Computed values

- ordered GaSe0.5S0.5, neutral Se vacancy defect in a sheet, 36-atom cell, chemical potentials of the pure elements: DFT-PBE defect formation energy 2.40 eV
- Ge1 O1 [P4/nmm, No. 129], neutral Ge vacancy defect, supercell size: 32 atoms, chemical potential limit: Ge-rich: SevenNet-0 (machine-learned potential) (remark: doubtful: it includes the strain energy of another functional's geometry) defect formation energy -0.23 eV
- C6 Cd1 Cs2 Fe1 N6 [Fm-3m, No. 225], neutral N vacancy defect, 32-atom cell, chemical potentials of the pure elements: PET-OMat-S (machine-learned potential) defect formation energy 4.03 eV
- SnGeSi2O8 [Cmmm], neutral O vacancy (next to 1 Ge and 2 Si), 24-atom cell, from the pure elements: RPBE defect formation energy 3.55 eV
- Al1 As3 Ga2 [Cm, No. 8], neutral As vacancy defect (next to 1 Al and 3 Ga), 30-atom cell, chemical potentials of the pure elements: DFT-PBE (remark: doubtful) defect formation energy 3.33 eV
- 2H-CuGaO2 [P6_3/mmc, No. 194], neutral Ga vacancy defect, 32-atom cell, chemical potentials of the pure elements: PET-MAD-S 1.6 (machine-learned potential) defect formation energy 7.63 eV
- ordered Sc0.5Al0.5N [C2/m, No. 12], neutral Sc vacancy defect, 32-atom cell, chemical potentials of the pure elements: DFT (LDA) (remark: doubtful: it includes the strain energy of another functional's geometry) defect formation energy 9.68 eV
- Ga2Al3P5 [Imm2], neutral Ga-on-Al antisite (site 2 of 2), 30-atom cell, from the pure elements: SCAN (remark: doubtful: it includes the strain energy of another functional's geometry) defect formation energy 0.61 eV
- ZnGeO3 ilmenite, neutral Zn-on-Ge antisite defect, 40-atom cell, chemical potentials of the pure elements: DFT-PBEsol defect formation energy 4.33 eV
- Bi1 F2 N2 Sb1 [C2/c, No. 15], neutral Sb vacancy defect, 24-atom cell, chemical potentials of the pure elements: PET-OMat-S+D3(BJ) (machine-learned potential) defect formation energy 7.86 eV
- Ba2 La1 O6 Ta1 [R-3, No. 148], neutral Li at an interstitial site, 30-atom cell, chemical potentials of the pure elements: DFT-PBE (remark: doubtful: it includes the strain energy of another functional's geometry) defect formation energy 2.14 eV
- Mo2 S8 Ta1 W1 [Pmm2, No. 25], neutral interstitial Ta, 24-atom cell, chemical potentials of the pure elements: PET-MAD-S 1.6 (machine-learned potential) (remark: doubtful: it includes the strain energy of another functional's geometry) defect formation energy 0.01 eV
- diamond-cubic Ge [Fd-3m], neutral H interstitial, 32-atom cell, from the pure elements: DFT (LDA) defect formation energy 1.41 eV
- Al1 Ga1 In2 P4 [R3m, No. 160], neutral P-on-Ga antisite defect, 32-atom cell, chemical potentials of the pure elements: DFT-PBE defect formation energy 2.33 eV
- Ga2Al2N3P [Cm], neutral N-on-P antisite, 32-atom cell, from the pure elements: DFT-PBE defect formation energy -2.12 eV
- C3 Ga3 Sc1 [P6_3/mmc, No. 194], neutral H at an interstitial site, 56-atom cell, chemical potentials of the pure elements: PET-MAD-S 1.6+D3(BJ) (machine-learned potential) defect formation energy 0.44 eV
- ordered Mg0.5Zn0.5Se [R-3m, No. 166], neutral H at an interstitial site, 28-atom cell, chemical potentials of the pure elements: DFT-r2SCAN defect formation energy 1.52 eV
- ordered Sn0.5Si0.5S2 [P-4m2, No. 115], neutral Si vacancy defect, 24-atom cell, chemical potentials of the pure elements: rVV10 (remark: doubtful) defect formation energy 4.74 eV
- Ge9 Si5 [Cm, No. 8], neutral Ge-on-Si antisite defect (site 2 of 5), supercell size: 42 atoms, chemical potential limit: Ge-rich: DFT-r2SCAN (remark: doubtful: it includes the strain energy of another functional's geometry) defect formation energy 0.04 eV
- Bi1 Br1 Se1 [Pnma, No. 62], neutral H at an interstitial site, 24-atom cell, chemical potentials of the pure elements: r2SCAN+D3(BJ) (remark: doubtful: it includes the strain energy of another functional's geometry) defect formation energy 1.45 eV
- MgCd2Hg3Te6 [P3m1], neutral Cd vacancy (site 2 of 2), 36-atom cell, from the pure elements: DFT-PBEsol defect formation energy 2.27 eV
- ordered Ge0.8125Si0.1875 [Cm, No. 8], neutral Si vacancy defect (site 1 of 2), supercell size: 32 atoms, chemical potential limit: Ge-rich: optB88-vdW (remark: doubtful: it includes the strain energy of another functional's geometry) defect formation energy 1.71 eV
- beta-Si3N4 [P63/m], neutral N interstitial, 28-atom cell, N-rich: r2SCAN+D3(BJ) (remark: doubtful: it includes the strain energy of another functional's geometry) defect formation energy 4.86 eV
- Al1 In2 O6 Sc1 [P-6m2, No. 187], neutral Sc vacancy defect, 40-atom cell, chemical potentials of the pure elements: DFT-PBE (remark: doubtful: it includes the strain energy of another functional's geometry) defect formation energy 12.77 eV
- MgZn2S3 [P3m1], neutral Zn vacancy (site 2 of 2), 24-atom cell, from the pure elements: PBEsol+D3(BJ) (remark: doubtful: it includes the strain energy of another functional's geometry) defect formation energy 4.46 eV
- Nb1 S2 Se2 W1 [P-6m2, No. 187], neutral S vacancy defect, 24-atom cell, chemical potentials of the pure elements: r2SCAN+D3(BJ) defect formation energy 2.79 eV
- As1 Ga2 N1 [P3m1, No. 156], neutral Ga vacancy defect (3-fold site), 36-atom cell, chemical potentials of the pure elements: PET-OMat-S (machine-learned potential) defect formation energy 1.18 eV
- B3 BeSe, neutral interstitial Se, supercell size: 54 atoms, chemical potential limit: Be-rich: PET-OMat-S+D3(BJ) (machine-learned potential) defect formation energy 6.15 eV
- Pb1 S2 Ta1 [P6_3/mmc, No. 194], neutral S vacancy defect, 32-atom cell, chemical potentials of the pure elements: DFT-PBEsol (remark: doubtful) defect formation energy 3.27 eV
- In1 N3 Sc1 Y1 [P3m1, No. 156], neutral Y-on-In antisite defect, 24-atom cell, chemical potentials of the pure elements: DFT-PBE (remark: doubtful: it includes the strain energy of another functional's geometry) defect formation energy -3.69 eV
- C1 Ge1 Si2 [P3m1, No. 156], neutral Si-on-Ge antisite defect (site 1 of 3), 36-atom cell, chemical potentials of the pure elements: DFT-PBEsol (remark: doubtful: it includes the strain energy of another functional's geometry) defect formation energy -0.24 eV
- C1 N1 Ti2 [P4/mmm, No. 123], neutral C vacancy defect, 32-atom cell, chemical potentials of the pure elements: WC (remark: doubtful: it includes the strain energy of another functional's geometry) defect formation energy 0.92 eV